{"compound": "TiS2I2", "space_group": "No. 2", "method": "rVV10", "calculated smallest direct gap [eV]": 0.672}
{"compound": "K2ZrF6", "space_group": "No. 15", "system": "(110) surface, 11.3 Å thick film", "method": "DFT (r2SCAN)", "calculated smallest direct gap [eV]": 6.590}
{"compound": "TcP3", "space_group": "No. 62", "method": "HISS", "calculated smallest direct gap [eV]": 1.074}
{"compound": "GaAlAsSb", "space_group": "Pmm2", "system": "(100) surface, 18.8 Å film", "method": "DFT (LDA)", "calculated smallest direct gap [eV]": 0.483}
{"compound": "ordered In0.25Ga0.75P0.75As0.25", "space_group": "No. 160", "system": "(11-20) surface, 7.9 Å thick film", "method": "HISS", "calculated smallest direct gap [eV]": 2.514}
{"compound": "Ga4AlN2As3", "space_group": "No. 160", "system": "(11-20) surface, 5.5 Å thick film", "method": "HISS", "calculated smallest direct gap [eV]": 1.540}
{"compound": "ordered In0.2Ga0.8As0.8Sb0.2", "space_group": "No. 44", "system": "(100) surface, 8.3 Å thick film", "method": "HSE12", "calculated smallest direct gap [eV]": 1.630}
{"compound": "ordered AlP0.5Sb0.5", "space_group": "No. 122", "system": "(110) surface, 4.1 Å thick film", "method": "HSE12", "calculated smallest direct gap [eV]": 2.797}
{"compound": "ScIn2N3", "space_group": "No. 71", "system": "(010) surface, 7.0 Å thick film", "method": "hybrid DFT (HSE06)", "calculated smallest direct gap [eV]": 1.476}
{"compound": "Ta2SnO6", "space_group": "No. 12", "system": "(110) surface, 3.5 Å thick film", "method": "HISS+SOC", "remark": "doubtful: the cell's symmetry or starting geometry may have kept it from a lower structure", "calculated smallest direct gap [eV]": 4.021}
{"compound": "CuSnBiSe3", "space_group": "No. 11", "system": "(001) surface, 8.8 Å thick film", "method": "hybrid DFT (HSE06)", "calculated smallest direct gap [eV]": 1.538}
{"compound": "ilmenite-type ZnTiO3", "system": "(10-11) surface, 12.5 Å thick film", "method": "hybrid DFT (HSE06)", "calculated smallest direct gap [eV]": 4.717, "measured": "bulk ZnTiO3 (R-3): band gap = 3.06 eV"}
{"compound": "Zn2ZrF8", "space_group": "No. 12", "system": "(001) surface, 8.5 Å thick film", "method": "hybrid DFT (HSE06)", "calculated smallest direct gap [eV]": 7.241}
{"compound": "RaI4", "space_group": "No. 2", "method": "DFT-PBEsol", "calculated smallest direct gap [eV]": 1.480}
{"compound": "LiNbOsSn", "space_group": "No. 216", "method": "HISS", "calculated smallest direct gap [eV]": 2.096, "hole mass (harmonic mean over directions) [m_e]": 0.430}
{"compound": "ZrCuGaSe3", "space_group": "No. 63", "system": "(110) surface, 10.8 Å thick film", "method": "hybrid DFT (HSE06)", "calculated smallest direct gap [eV]": 1.427}